Calculations on Nb2CPb in P63/mmc with LDA (remark: doubtful: it includes the strain energy of another functional's geometry) yield a formation energy of -0.4 eV per atom.
With r2SCAN+rVV10, we obtain for Co2Au3In3 in #156 (-3% uniaxial strain along [0001]) a net magnetic moment of 0.4 μB per atom.
Calculations on AlB3N4 in #44 (at 3 GPa) with LDA (remark: doubtful) yield a hole mass (harmonic mean over directions) of 1.078 m_e.
Calculations on Ca6GaN5 in #193 with MACE-MPA-0 (machine-learned potential) yield a volume of 18 Å³ per atom.